First-principles data

Within optB88-vdW//r²SCAN+rVV10, bis(ethylbenzene)molybdenum adsorbed on a full inhibitor layer of bis(dimethylamino)dimethylsilane (bound by SiMe2(NMe2)2 → SiC4H12N* + C2H6N*; 1.1 per nm²), less one molecule per cell, on pristine TiN(100) (supercell area of 1.78 nm²) (remark: not checked against measurements; a structure isn't fully relaxed) is found to have an energy change on adsorption of the intact molecule (negative if bound) of -0.97 eV.
H2 adsorbed on methyl-functionalized amorphous SiO<sub>2</sub> representing SiOCH (Si-CH<sub>3</sub> density 2.8 nm⁻², OH density 1.4 nm⁻²) after the surface reaction O-H* + MoOF<sub>4</sub> → O-MoOF<sub>3</sub>* + HF (supercell area of 1.45 nm²) was studied in ωB97M-V//r²SCAN+rVV10 (remark: not checked against measurements; one patch of a glass that a learned potential made; the reference surface relaxed to a lower form; the slab may have a lower form), where its energy change on adsorption of the intact molecule (negative if bound) equals -0.11 eV.
Within RPBE//r²SCAN+rVV10, (cyclopentadienyl)trimethoxohafnium adsorbed on bare Mo(110) (1.12 nm² cell) (remark: not checked against measurements) is found to have an energy change on adsorption of the intact molecule (negative if bound) of -0.40 eV.
Within r²SCAN+rVV10, pentakis(dimethylamido)tantalum adsorbed on amorphous HfO<sub>2</sub> film surface with an areal OH density of 6.7/nm² (supercell area of 1.19 nm²) (remark: not checked against measurements; a lower, reacted state exists; one patch of a glass that a learned potential made) is found to have an energy change on adsorption of the intact molecule (negative if bound) of -1.35 eV.
Within rev-vdW-DF2//r²SCAN+rVV10, MoO2Cl2 adsorbed on a full inhibitor layer of methanethiol (bound by MeSH + OH* → CH3S* + H2O; 4.5 per nm²), less one molecule per cell, on amorphous Al<sub>2</sub>O<sub>3</sub> film surface with an areal OH density of 7.2/nm² (supercell area of 1.11 nm²) (remark: not checked against measurements; includes a rearrangement of the surface; one patch of a glass that a learned potential made; the slab has a lower form) is found to have an energy change on adsorption of the intact molecule (negative if bound) of -1.20 eV.
MoCl5 adsorbed on a full inhibitor layer of acetylacetone (enol) (bound by Hacac + OH* → C5H7O2* + H2O; 2.0 per nm²), less one molecule per cell, on amorphous TiO<sub>2</sub> film surface with an areal OH density of 4.1/nm² (supercell area of 1.46 nm²) was studied in HSE06-D3(BJ)//r²SCAN+rVV10 (remark: not checked against measurements; one patch of a glass that a learned potential made), where its energy change on adsorption of the intact molecule (negative if bound) equals -1.37 eV.
Pentakis(dimethylamido)tantalum adsorbed on a full inhibitor layer of acetic acid (bound by AcOH → C2H3O2* + ½ H2; 7.4 per nm²) on clean W(110) surface (supercell area of 1.48 nm²) was studied in r²SCAN+rVV10 (remark: not checked against measurements), where its energy change on adsorption of the intact molecule (negative if bound) equals -0.65 eV.
(ethylcyclopentadienyl)(pyrrolyl)ruthenium adsorbed on a full inhibitor layer of butanethiol (bound by BuSH → C4H9S* + ½ H2; 5.7 per nm²), less one molecule per cell, on clean Ru(0001) surface (supercell area of 1.57 nm²) was studied in optB88-vdW//r²SCAN+rVV10 (remark: not checked against measurements), where its energy change on adsorption of the intact molecule (negative if bound) equals -0.88 eV.
Within rev-vdW-DF2//r²SCAN+rVV10, (cyclopentadienyl)tris(dimethylamido)hafnium adsorbed on a full inhibitor layer of butyl(dimethylamino)dimethylsilane (bound by SiMe2(nBu)(NMe2) → SiC8H20N* + ½ H2; 1.3 per nm²) on clean Cu(111) surface (supercell area of 1.48 nm²) (remark: not checked against measurements) is found to have an energy change on adsorption of the intact molecule (negative if bound) of -0.79 eV.
MoO2Cl2 adsorbed on a full inhibitor layer of butanethiol (bound by BuSH + OH* → C4H9S* + H2O; 3.1 per nm²), less one molecule per cell, on amorphous Ta2O5 with 4.7 OH per nm² (1.27 nm² cell) was studied in HSE06-D3(BJ)//r²SCAN+rVV10 (remark: not checked against measurements; one patch of a glass that a learned potential made; the slab has a lower form), where its energy change on adsorption of the intact molecule (negative if bound) equals -1.12 eV.
(benzene)(1,3-cyclohexadiene)ruthenium adsorbed on AlN(0001) with 0.75 ML NH<sub>2</sub> + 0.25 ML NH<sub>3</sub> on the surface Al atoms (supercell area of 1.00 nm²) was studied in optB88-vdW//r²SCAN+rVV10 (remark: not checked against measurements; the polar slab has an unscreened field), where its energy change on adsorption of the intact molecule (negative if bound) equals -0.75 eV.
Within r²SCAN+rVV10, tricarbonyl(trimethylenemethane)ruthenium adsorbed on a full inhibitor layer of benzoic acid (bound by PhCOOH + NH2* → C7H5O2* + NH3; 4.3 per nm²), less one molecule per cell, on amorphous Si3N4 with 4.3 NH2 and 4.3 NH per nm² (1.16 nm² cell) (remark: not checked against measurements; one patch of a glass that a learned potential made; the slab has a lower form) is found to have an energy change on adsorption of the intact molecule (negative if bound) of -0.58 eV.
WCl5 adsorbed on Cu<sub>2</sub>O(100) with 5.6 bridging OH/nm² (model of native copper oxide) (supercell area of 1.43 nm²) was studied in rev-vdW-DF2//r²SCAN+rVV10 (remark: not checked against measurements; a lower, reacted state exists; an electron probably moves on adsorption; includes a rearrangement of the surface), where its energy change on adsorption of the intact molecule (negative if bound) equals -1.54 eV.
H2O adsorbed on a full inhibitor layer of (dimethylamino)trimethylsilane (bound by SiMe3(NMe2) + H* → SiC3H9* + C2H7N; 2.7 per nm²) on native oxide of tungsten, modeled as amorphous WO<sub>3</sub> with 4.1 OH per nm² (supercell area of 1.46 nm²) was studied in rev-vdW-DF2//r²SCAN+rVV10 (remark: r2SCAN+rVV10 missed its lab check on layers' densities and losses; one patch of a glass that a learned potential made), where its energy change on adsorption of the intact molecule (negative if bound) equals -0.34 eV.
MoO2Cl2 adsorbed on a full inhibitor layer of aniline (bound by aniline + OH* → C6H6N* + H2O; 2.7 per nm²), less one molecule per cell, on OH-terminated a-MoO<sub>3</sub> (4.1 OH/nm²) as a model for molybdenum native oxide (supercell area of 1.46 nm²) was studied in HSE06-D3(BJ)//r²SCAN+rVV10 (remark: not checked against measurements; a structure isn't fully relaxed; one patch of a glass that a learned potential made), where its energy change on adsorption of the intact molecule (negative if bound) equals -1.13 eV.
H2O adsorbed on a full inhibitor layer of (dimethylamino)trimethylsilane (bound by SiMe3(NMe2) → SiC5H14N* + ½ H2; 1.8 per nm²) on clean Pt(111) surface (supercell area of 1.67 nm²) was studied in r²SCAN+rVV10 (remark: this method missed its lab check on layers' densities and losses), where its energy change on adsorption of the intact molecule (negative if bound) equals -0.42 eV.